Simulation summary

Task: estimate the r²SCAN result for Ni<sub>2</sub>FeMnP<sub>2</sub> (space group Pmn2<sub>1</sub>) (+2% strain applied along the [100] axis).
Answer: N(E) within ~0.4 eV of E<sub>F</sub> 0.640 states/eV per atom, spin polarization near the Fermi level -20.43 % and maximum site-projected spin moment 2.964 μB

Task: estimate the PBEsol result for Co<sub>2</sub>Ti<sub>2</sub>GeSi (space group P-6) (-1.5% strain applied along the [0001] axis).
Answer: N(E) within ~0.4 eV of E<sub>F</sub> 0.791 states/eV per atom, E(ε) − E(0) 1.946 meV/atom and uniaxial stress (tension positive) -2.785 GPa

Q: What does PBEsol give for Mn<sub>2</sub>CdTe<sub>3</sub> (space group P3m1) (-2% strain applied along the [0001] axis)?
A: The N(E) within ~0.4 eV of E<sub>F</sub> is 0.321 states/eV per atom and the maximum site-projected spin moment is 4.156 μB.

Task: estimate the PBE+D3 result for BiIn (space group P4/nmm).
Answer: N(E) within ~0.4 eV of E<sub>F</sub> 0.307 states/eV per atom

Task: estimate the PBEsol result for Pd<sub>3</sub>Ca<sub>2</sub>Ba<sub>2</sub>HgO<sub>8</sub> (space group P4/mmm).
Answer: N(E) within ~0.4 eV of E<sub>F</sub> 0.242 states/eV per atom

Task: estimate the WC result for ordered Pt<sub>2</sub>Ge<sub>0.75</sub>Si<sub>0.25</sub> (space group Pmm2).
Answer: N(E) within ~0.4 eV of E<sub>F</sub> 0.393 states/eV per atom

Task: estimate the WC result for Co<sub>6</sub>TiGe<sub>6</sub> (space group P6/mmm) (under biaxial strain of -3.6% in the (11-20) plane).
Answer: N(E) within ~0.4 eV of E<sub>F</sub> 0.712 states/eV per atom

Q: What does LDA give for Al<sub>8</sub>Cu<sub>3</sub>Co (space group C2)?
A: The N(E) within ~0.4 eV of E<sub>F</sub> is 0.398 states/eV per atom.